DFT results

r²SCAN+rVV10 gives the etch step *Zr + *OH + HCl(g) + H2O(g) → *Zr-Cl + H2O(g) + H2O(g) (HCl turning OH into H2O, with H2O as the proton's relay) on ZrO2(-111) in the monoclinic phase, hydroxylated with 4.5 bridge-site OH per nm² (1.33 nm² supercell) a d_Zr-Cl (new bond, product) of 2.49 Å.